Computed values

SrPd2P4 (#139) was studied in DFT (r2SCAN), where its a-axis lattice constant equals 6.925 Å, its unit-cell parameter c equals 5.661 Å, its volumetric mass density equals 5.192 g cm⁻³, its nearest-neighbor distance averaged over all atoms equals 2.387 Å and its shortest interatomic distance equals 2.177 Å.
Within DFT (r2SCAN), titanium-site tantalum (next to 1 Al, 12 Fe and 3 Ti) in Ti3Fe8Al (#156) (1-in-9 replacement) (remark: doubtful) is found to have an a-axis lattice constant of 4.817 Å, a unit-cell parameter c of 7.817 Å, an avg. dopant–NN distance (16 neighbors) of 2.851 Å and a volume change per atom of 0.030 %.
Gallium-site cadmium (5-fold site) in Ba2Zn4Ga3Ge (#21) (1-in-9 replacement) was studied in DFT (r2SCAN), where its a-axis lattice constant equals 6.377 Å, its length of lattice vector b equals 6.385 Å, its unit-cell parameter c equals 10.90 Å, its avg. dopant–NN distance (5 neighbors) equals 2.840 Å and its volume change per atom equals 1.341 %.
Within DFT (r2SCAN), Al6As5Sb (#146) is found to have an a-axis lattice constant of 7.034 Å and a unit-cell parameter c of 20.07 Å.
Within DFT (r2SCAN), ZrTiCu2Si4 (#99) is found to have an a-axis lattice constant of 3.630 Å and a unit-cell parameter c of 8.809 Å.
Within DFT (r2SCAN), magnesium-site indium in Ca4MgAg5 (#123) (1-in-4 replacement) is found to have an a-axis lattice constant of 3.622 Å, a unit-cell parameter c of 18.08 Å, an avg. dopant–NN distance (8 neighbors) of 2.995 Å and a volume change per atom of 0.314 %.
Selenium-site chlorine in stannite Ag2CdSnSe4 (1-in-20 replacement) was studied in DFT (r2SCAN), where its a-axis lattice constant equals 6.030 Å, its unit-cell parameter c equals 12.41 Å, its avg. dopant–NN distance (4 neighbors) equals 2.797 Å and its volume change per atom equals 0.576 %.
Within DFT (r2SCAN), Pd5ZnBi (#123) (remark: doubtful: the k-mesh, or the interpolation on it, may be too coarse) is found to have an a-axis lattice constant of 3.965 Å and a unit-cell parameter c of 7.628 Å.
Within DFT (r2SCAN), silver-site sodium in silver gallium telluride (#122) (1-in-8 replacement) is found to have an a-axis lattice constant of 6.424 Å, a unit-cell parameter c of 12.06 Å, an avg. dopant–NN distance (4 neighbors) of 2.928 Å and a volume change per atom of 1.334 %.
Ga2PSb (P1) was studied in DFT (r2SCAN), where its a-axis lattice constant equals 4.095 Å, its length of lattice vector b equals 7.099 Å and its unit-cell parameter c equals 10.79 Å.
Within DFT (r2SCAN), SrMg2AuGa (#107) is found to have an a-axis lattice constant of 4.478 Å and a unit-cell parameter c of 11.91 Å.
Bismuth-site magnesium in AuBiOS (#67) (1-in-8 replacement) was studied in DFT (r2SCAN), where its a-axis lattice constant equals 5.670 Å, its length of lattice vector b equals 5.583 Å, its unit-cell parameter c equals 9.249 Å, its avg. dopant–NN distance (4 neighbors) equals 2.085 Å and its volume change per atom equals -0.759 %.